| Compound | Space group | Functional | States at Fermi level [per eV per atom] |
|---|---|---|---|
| TcFe₆Ge | Cmmm | r²SCAN | 0.714 |